DFT results

Task: estimate the GGA-PBEsol result for the (101) surface plane of Sn₂AgRh₂ (P4/mbm) (slab thickness = 11.4 Å).
Answer: surface energy per unit area 1.39 J m-2

Q: What does SevenNet-0 (machine-learned potential) give for the (100) surface plane of Hf₃Si₂ (P4/mbm) (slab thickness = 7.0 Å)?
A: The surface energy per unit area is 2.34 J m-2.